- the aqueous oxidation of the Ge-H bond of GeH(GeH3)2-H (a cluster model of germanium) by H2O2, 3 further explicit waters, etchant at 1 mol/L, one-step oxidation: ωB97M-V/SMD//B3LYP-D4 (remark: this method missed its lab check) electronic energy of the reactant complex relative to the separated reactants -24.2 kJ/mol, electronic energy of the product complex relative to the separated reactants -397.4 kJ/mol
- model SiOCH: methylated a-SiO2, 2.8 Si-CH3 nm⁻², 1.4 OH nm⁻², reaction O-H* + AlMe2(OiPr) → O-AlMe2* + iPrOH (AlMe2(OiPr) = isopropoxodimethylaluminium), 1.45 nm² cell: r²SCAN+rVV10 (remark: not checked against measurements; one patch of a glass that a learned potential made; the slab may have a lower form) reaction energy (from the separated reactants to the adsorbed products) -2.03 eV, reaction energy (from the separated reactants to the separated products) -0.56 eV, desorption energy of the gaseous product 1.47 eV
- gaseous Mo(MeCp)(CO), name: carbonyl(methylcyclopentadienyl)molybdenum: ωB97M-V//ωB97X-D3(BJ) (remark: a ground state's spin is unsure) Mo 4d share of the orbital emptied by vertical ionization 71 %, C 2p share of the orbital emptied by vertical ionization 15 %, O 2p share of the orbital emptied by vertical ionization 11 %, root-mean-square radius of the orbital emptied by vertical ionization 1.7 Å
- the reaction Ni(tmeda)Cl2(g) + 3 SiH2Cl2(g) → NiSi2(s) + tmeda(g) + SiCl2(g) + 6 HCl(g), tmeda: tetramethylethylenediamine: CCSD(T) with measured sublimation enthalpies and rev-vdW-DF2's formation energy of the solid reaction enthalpy at 298 K 4.56 eV
- EtSH adsorbed on β-Si3N4(0001) with 6.0 NH2 and 6.0 NH per nm², coverage 0.67 per nm², intact: r²SCAN+rVV10 deformation energy of the surface 0.01 eV, deformation energy of the adsorbate 0.00 eV, interaction energy of the deformed adsorbate and surface -0.44 eV, nonlocal dispersion term of the adsorption energy -0.23 eV
- entrance-channel complex of the gas-phase HfCl4 + Si(OH)(OSiH3)3 → Hf(OH)Cl3 + SiCl(OSiH3)3 reaction, singlet; second reactant: a molecular model of a lone silanol; surface modeled: silica: r²SCAN-D4//ωB97X-D3(BJ) (remark: not checked against measurements) enthalpy at 298 K relative to the separated reactants -74.1 kJ/mol
- Hf-doped wurtzite Al0.75Sc0.25N with Hf on 6.25% of cation sites and charge-compensating vacancies on 2.08% of cation sites, (0001) film at -2% biaxial strain, one quasi-random Al32Sc12Hf3N48 cell: DFT (LDA) (remark: not checked against measurements) static permittivity perpendicular to c (at fixed strain) 9.69, static permittivity along c (at fixed strain) 14.42
- clean Ru(0001) surface, reaction [C4H9S]* + Ru(chd)(CO)3 → [C4H9S]Ru(chd)(CO)2* + CO (Ru(chd)(CO)3 = tricarbonyl(1,3-cyclohexadiene)ruthenium) at a full inhibitor layer of butanethiol (bound by BuSH → C4H9S* + ½ H2; 5.7 per nm²), less one molecule per cell,, 1.57 nm² cell, gas at 10 Pa: transition-state theory on rev-vdW-DF2//r²SCAN+rVV10 (remark: not checked against measurements; from a constrained structure, not a true saddle; the top may be a constrained point on the way into the layer; with estimated vibrations) log10 of the rate constant of the reaction from the adsorbed state in s⁻¹ (250 °C) -24.7
- an O vacancy near the interface of amorphous Al2O3 on amorphous SiO2, 2.6 Å into the amorphous Al2O3 from interface 1, at a site bonded to 3 Al: HISS (remark: one site in one model; shallow levels aren't counted; a nearby site is lower; a lower state of another sort isn't counted; a lower structure may be missing) stable charge with the Fermi level at the VBM of amorphous Al2O3 2 e, stable charge with the Fermi level at the CBM of amorphous Al2O3 -2 e
- the aqueous cleavage of the Si-Si bond of Si(SiH3)(OH)2-SiH3 (a cluster model of silicon) by water, 3 further explicit waters, in pure water, an alternative to the lowest path found, associative path: PBE0-D3(BJ)/SMD//B3LYP-D4 (remark: this method missed its lab check) Gibbs energy barrier at 25 °C (largest rise from the reactants or any minimum reached first) 91.4 kJ/mol
- O13V6 (C2/m, No. 12): r²SCAN+rVV10//rev-vdW-DF2 (remark: not checked against measurements; its phonons are doubtful; open d shells are described poorly without a U) harmonic free energy of formation at 200 °C (from solid V and O2 gas at 1 bar) -2.319 eV/atom, harmonic free energy of formation at 300 °C (from solid V and O2 gas at 1 bar) -2.256 eV/atom, harmonic free energy of formation at 400 °C (from solid V and O2 gas at 1 bar) -2.194 eV/atom
- tetragonal (P42/nmc) HfO2 with Nd on 6.25% of the cation sites and compensating vacancies on 1.56% of the O sites, clamped to the polar phase's (001) plane at -2% biaxial strain, in its own lowest orientation, one quasi-random Hf30Nd2O63 cell: r²SCAN+rVV10 (remark: the tetragonal cell is distorted, and is tetragonal only on average) mean Born effective charge of Nd 4.14 e, mean Born effective charge of Hf 5.24 e, mean Born effective charge of O -2.63 e
- the aqueous cleavage of the Nb-O bond of NbO(OH)2-ONbO(OH)2 (a cluster model of Nb2O5) by HF, 3 further explicit waters, etchant at 1 mol/L, a path on which the metal first binds the new group: LC-ωPBE-D3(BJ)/SMD//B3LYP-D4 (remark: this method missed its lab check; a lower path may exist; the metal has fewer neighbors than in many solids, so may react far more easily than its film; the metal may hold too few waters; ωB97M-V's barriers on metals are below measured ones; forms with a further bridge, which can be much lower, were left out) Gibbs energy barrier at 25 °C (largest rise from the reactants or any minimum reached first, even off the path) 75.0 kJ/mol, log10 of the Eyring rate per bond in s⁻¹ (25 °C, 1 mol/L of etchant) -0.3
- Al, Mn_Al: DFT-PBEsol (remark: this method missed its lab check) isotropic principal value of the elastic dipole (positive if it expands the crystal) -5.3 eV
- amorphous InGaZnO4 cooled from the melt at 3 K/ps, O atom (bonded to 1 Ga and 3 Zn; 3.30 Å from the defect) at an O vacancy (charge 0; the missing O was bonded to 2 Ga and 1 Zn; nearest metals Ga at 1.4 Å, Zn at 1.4 Å, Ga at 2.1 Å, Zn at 3.5 Å and Zn at 3.6 Å): DFT-r2SCAN (remark: such values missed their lab check; a learned potential made the glass) quadrupole coupling C_Q of ¹⁷O -2.65 MHz, field-gradient asymmetry η 0.53
- amorphous In-Ga-Zn oxide (In:Ga:Zn = 2:1:3), O atom (bonded to 2 In and 1 Ga; 3.99 Å from the defect) at an O vacancy (charge +2; the missing O was bonded to 1 In, 1 Ga and 2 Zn; nearest metals Zn at 2.1 Å, Zn at 2.1 Å, In at 2.4 Å, Ga at 2.6 Å and In at 3.0 Å): HSE06 on r²SCAN geometries (remark: such values missed their lab check; a learned potential made the glass) quadrupole coupling C_Q of ¹⁷O 4.67 MHz